{"formula": "In₂B₃AsSb₄", "sg": "No. 160", "xc": "HSE06 hybrid DFT", "D(E) averaged from about 0.2 eV below to about 0.2 eV above E_F [states/eV per atom]": 0.117}
{"formula": "ZrMo₂SiC₄", "sg": "No. 156", "xc": "r2SCAN meta-GGA", "D(E) averaged from about 0.2 eV below to about 0.2 eV above E_F [states/eV per atom]": 0.324}
{"formula": "IrAgNi₂Al₄", "sg": "No. 166", "xc": "r2SCAN meta-GGA", "D(E) averaged from about 0.2 eV below to about 0.2 eV above E_F [states/eV per atom]": 0.328, "modulus of rigidity (Hill average) [GPa]": 67.19, "Hill Young's modulus E_H [GPa]": 178.2, "elastic stiffness coefficient c11 [GPa]": 289.2, "elastic stiffness coefficient c12 [GPa]": 127.6, "elastic stiffness coefficient c13 [GPa]": 103.8}
{"formula": "Zr2Si", "sg": "I4/mcm", "case": "+1.5% uniaxial strain along [001], other dimensions held", "xc": "r2SCAN meta-GGA", "D(E) averaged from about 0.2 eV below to about 0.2 eV above E_F [states/eV per atom]": 0.503, "strain energy [meV per atom]": 3.370, "stress along the uniaxial loading direction (positive for tension) [GPa]": 3.619}